1. clean GaN(10$\bar{1}$0), F atom (bonded to Xe, and to Ga of the surface) of intact adsorbed XeF2, coverage = 1.01/nm2: r2SCAN+rVV10 (remark: at best metastable, as a reacted form is lower) bond length F-Xe 2.21 Å, bond length F-Ga (to the surface) 1.95 Å, height above the adsorbate-free surface's top heavy atom 1.7 Å